Within r2SCAN, a small electron polaron in c-zirconium(IV) nitride [I4̄3d, cubic] (remark: no self-trapped carrier was found) is found to have a trapping energy of 0.00 eV. Within r²SCAN with HSE06 band edges, H in an interstitial position (Hᵢ) in Ca₂V₂O₇ (calcium pyrovanadate) [C2/m, monoclinic] (in the growth environment that most promotes this defect) is found to have a formation energy with Fermi level at valence band top (charge +1) of -2.28 eV, a formation energy with Fermi level at valence band top (charge 0) of 1.06 eV and a formation energy with Fermi level at valence band top (charge -1) of 5.92 eV. Within r2SCAN, a dilute Mg dopant on a W site (Mg_{W}) in hexagonal tungsten carbide [P6̄m2, hexagonal] (remark: with a chemical potential of -0.35 eV for the replaced atom) is found to have a heat of solution from its element of 3.65 eV. Se on Te's site in Mg2TeSe [Cm] (site 2a at 0.67 0 0.53, in the growth that favours it most) was studied in r²SCAN+rVV10 with HSE06 band edges, where its formation energy with Fermi level in mid gap equals 0.15 eV. the Sn₅O₂(PO₄)₂(010) surface [P1̄, triclinic] (O termination above O and 2 Sn, from the bulk band edges) was studied in HSE06, where its ionization energy equals 6.57 eV. Within HSE06, a configurationally random alloy of ZrTe₀.₇₅Se₂.₂₅ [P2₁/m, monoclinic] is found to have a calculated least direct gap of 1.05 eV. Within r²SCAN with HSE06 band edges, Al on Sn's site in SrSnSi3O9 [P-6c2] (remark: further charges may be stable) is found to have a unpaired electrons (charge 0) of 1 and a unpaired electrons (charge -1) of 0.00. Within r2SCAN, the (001) surface of NbGa3 [I4/mmm] (ending in NbGa over 2 Ga and, on the other side, ending in 2 Ga over NbGa) is found to have a mean surface energy of 1.49 J/m² and a mean tensile surface stress averaged over directions of 3.2 N/m. Within r2SCAN, the complex formed by a Ta dopant on a Zr site and a Ca dopant on a Zr site (Ta_{Zr}–Ca_{Zr}) in monoclinic zirconia [P2₁/c, monoclinic] (remark: the host may rearrange around Ca_Zr–Ta_Zr(+1); the host may rearrange around Ca_Zr(0)) is found to have a binding energy (positive if they attract) (Ca_Zr(0) + Ta_Zr(+1) → Ca_Zr–Ta_Zr(+1)) of 0.19 eV. Within r2SCAN, the (110) surface of Na4Ga3Ge3O12Br [P-43n] (ending in half a plane of Na2O2Br over GaGe) is found to have a surface energy of 0.72 J/m2. Within r²SCAN+rVV10, the ZnBeTe₂(100) surface [Pmn2₁, orthorhombic] (ZnBeTe₂ termination above ZnBeTe₂) is found to have a surface energy of 0.41 J/m2. Within r²SCAN with HSE06 band edges, a Sb dopant on a Si site (Sb_{Si}) in beta-molybdenum disilicide (in the growth environment that most promotes this defect) is found to have a formation energy with Fermi level in mid gap of 2.51 eV. Within HSE06, the Ba₂Ge(010) surface [Pnma, orthorhombic] (Ba₂Ge termination above Ba₂Ge, from the bulk band edges) is found to have an ionization energy of 2.31 eV. A N dopant on an O site (N_{O}) in γ-dicalcium silicate (Wyckoff position 4c at (0.41, 0.25, 0.25), growth conditions giving the defect its lowest formation energy) was studied in r²SCAN with HSE06 band edges, where its formation energy with Fermi level in mid gap equals 2.05 eV. the eulytite-type bismuth germanate(100) surface (half a plane of Ge termination above 2 O, from the bulk band edges) was studied in r2SCAN, where its electron affinity equals 2.37 eV. the Fe₃Ni(101̄1) surface [R3̄m, rhombohedral] (FeNi termination above 2 Fe) was studied in r2SCAN, where its work function equals 4.27 eV. Within r²SCAN with HSE06 band edges, Mg vacancy in Mg3WO6 [R-3] is found to have a zero phonon line (electron capture at charge -1) of 2.77 eV, a relaxation energy (electron capture at charge -1) of 1.54 eV, a mean phonon energy (electron capture at charge -1) of 56 meV, a lower bound on the Huang Rhys factor (electron capture at charge -1) of 27.6, a classical barrier to nonradiative capture (electron capture at charge -1) of 0.25 eV and an emission peak if radiative (electron capture at charge -1) of 1.24 eV. Within HSE06, a native S interstitial (Sᵢ) in olivine-type Mg₂SnS₄ is found to have a transition level above valence band (+2/0) of 0.96 eV, a transition level below conduction band (+2/0) of 2.28 eV, a transition level above valence band (0/-1) of 2.96 eV, a transition level below conduction band (0/-1) of 0.28 eV, a transition level above valence band (-1/-2) of 3.03 eV and a transition level below conduction band (-1/-2) of 0.21 eV. Within PBE0, the complex formed by a Sc dopant on a Hf site and a Sc dopant on a Hf site (Sc_{Hf}–Sc_{Hf}) in HfO₂ (hafnium oxide) [Pca2₁, orthorhombic] is found to have a transition level above valence band (0/-2) of 1.70 eV. Within r²SCAN+rVV10 with HSE06 band edges, a native Au interstitial (Auᵢ) in Au(SeO₃)Cl [P1̄, triclinic] (remark: further charges may be stable) is found to have a transition level above valence band (+2/+1) of 0.17 eV and a transition level below conduction band (+2/+1) of 2.58 eV. Within r2SCAN, the YIrSn(001) surface [Pnma, orthorhombic] (Y termination above Ir) is found to have an outer atoms move out from slab middle (Y) of -0.24 Å. Mo in an interstitial position (Moᵢ) in diamond-cubic germanium was studied in r²SCAN with HSE06 band edges, where its zero phonon line (electron capture at charge +1) equals 0.42 eV, its relaxation energy (electron capture at charge +1) equals 0.08 eV, its mean phonon energy (electron capture at charge +1) equals 21 meV, its lower bound on the Huang Rhys factor (electron capture at charge +1) equals 3.8, its classical barrier to nonradiative capture (electron capture at charge +1) equals 0.34 eV and its emission peak if radiative (electron capture at charge +1) equals 0.33 eV. F on O's site in YVO4 [I41/amd] was studied in r²SCAN with HSE06 band edges (remark: further charges may be stable), where its transition level above valence band (+1/0) equals 3.46 eV and its transition level below conduction band (+1/0) equals 1.03 eV. Within r²SCAN+rVV10, the Ca₅Sb₂As₂(001) surface [Cmce, orthorhombic] (2 Ca termination above Sb) is found to have a surface energy of 0.68 J/m2.